Simulation summary

When Si4BC4P [R3m, rhombohedral] (start: HSE06) is calculated with G₀W₀@HSE06, the min. Eg^dir (G0W0+SOC, HSE06 start) is 3.71 eV and the G0W0+SOC offset of the lowest direct gap above the band gap (HSE06 starting point) is 1.59 eV.